Simulation summary

DFT-HSE06 run on BeZnTe2 in I-42d, No. 122, (101) facet, terminated by a half layer of Zn, with Te beneath, from the bulk band edges finished: electron affinity = 2.83 eV
DFT-HSE06 run on neodymium oxyhydride in P4/nmm, No. 129, (100) facet, Nd2H2O2-terminated, with HO beneath, from the bulk band edges (remark: 4f levels left out) finished: electron affinity = 1.46 eV
DFT-HSE06 run on PdBaNaH3 in P63/mmc, No. 194, (0001) facet, terminated by a half layer of Na, with BaPdH3 beneath, from the bulk band edges finished: electron affinity = 0.63 eV
DFT-r2SCAN run on KGaCr2O8 in C2/m, (001) surface, ending in half a plane of K over O, from the bulk band edges finished: electron affinity = 3.23 eV